{"compound": "CsSr2O6I", "space_group": "No. 146", "method": "DFT (PBEsol)", "remark": "doubtful", "hole conductivity effective mass (directional harmonic mean) [m_0]": 4.599}
{"compound": "SrFe2P2", "space_group": "No. 139", "method": "DFT (PBEsol)", "θD from elastic constants [K]": 450.2}